Formula & Symmetry & Theory & Result \\
\hline
PdAgZnCd & No. 216 & PET-OMat-S (machine-learned potential) & formation energy from the elements -0.23 eV/atom \\
LiAuH$_{2}$S$_{2}$ & No. 6 & PBEsol & calculated bandgap energy 0.72 eV \\